Task: estimate the r2SCAN result for NbPd2Pt (space group Pmmn, #59).
Answer: NN Nb–Pt separation 2.72 Å and shortest Pd–Pd bond length 2.75 Å

Task: estimate the r2SCAN result for Au6In2Sb (space group P-3m1).
Answer: shortest Au–Au bond length 2.85 Å, NN Au–Sb separation 2.85 Å and NN Au–In separation 2.86 Å

Q: What does r2SCAN give for BaZn2 (space group C2/m)?
A: The shortest Zn–Zn bond length is 2.54 Å and the NN Ba–Zn separation is 3.36 Å.

Q: What does r2SCAN give for MoNiAs (space group P-62m, #189)?
A: The NN Ni–As separation is 2.30 Å and the NN Mo–As separation is 2.51 Å.

Q: What does r2SCAN+U give for NaCu2AmF8 (space group I422, #97)?
A: The NN Cu–F separation is 1.90 Å, the NN Am–F separation is 2.36 Å and the NN Na–F separation is 2.40 Å.

Q: What does r2SCAN+U give for LaBiMn2O6 (space group Pmc21, #26)?
A: The NN Mn–O separation is 1.92 Å, the NN Bi–O separation is 2.35 Å and the NN La–O separation is 2.41 Å.

Task: estimate the r2SCAN result for Sc2Mn17C3 (space group P1, #1).
Answer: NN Mn–C separation 1.90 Å, shortest Mn–Mn bond length 2.40 Å and NN Sc–C separation 2.50 Å

Task: estimate the r2SCAN result for Ba2InGa3Al4 (space group P-4m2, #115).
Answer: NN Ga–Al separation 2.62 Å, NN In–Al separation 2.76 Å and NN Ba–Al separation 3.51 Å